Calculations on an additional N atom in a-Ru72B28 (in one cell, at the highest saddle of the easiest endless path, with nearby atoms B 1.57, Ru 2.01, Ru 2.01, Ru 2.02, Ru 2.04, Ru 2.49 Å away) with DFT-r2SCAN (remark: a learned potential made the glass; no mode is imaginary here, as the unstable one also moves the host) yield a lowest of the three normal-mode frequencies of nitrogen in a rigid host of 273 cm-1, a middle of the three N normal-mode frequencies in a rigid host of 556 cm-1 and a frequency of the highest of three localized N vibrations with the host held fixed of 599 cm-1. Calculations on an extra N atom in amorphous Ta50N32O18 (in one cell, at the most stable site, with nearby atoms Ta 1.98, Ta 2.01, Ta 2.10, Ta 2.16 Å away) with DFT-r2SCAN (remark: a most stable site has a host atom moved to another place, and a lower one may have been missed; a learned potential made the glass) yield a lowest of the three normal-mode frequencies of nitrogen in a rigid host of 442 cm-1, a middle of the three N normal-mode frequencies in a rigid host of 512 cm-1 and a frequency of the highest of three localized N vibrations with the host held fixed of 742 cm-1.